DFT results

r2SCAN+rVV10 run on WSe2 on MgPSe3 finished: binding energy per unit area = 14.5 meV/Å², vertical distance between the layers = 3.62 Å, interfacial dipole = 0.0436 eV
r2SCAN+rVV10 run on vertical platinum disulfide/platinum diselenide heterostructure of monolayers finished: binding energy per unit area = 14.9 meV/Å², vertical distance between the layers = 3.36 Å, interfacial dipole = 0.0588 eV